1. intermetallic Y3Fe3Sn in Cmcm: PBEsol mean atomic volume 19.4 Å3/atom
2. LiO2Br in P42/ncm, +2.4% biaxial strain in the (001) plane: MACE-MPA-0+D3(BJ) (machine-learned potential) mean atomic volume 14.0 Å3/atom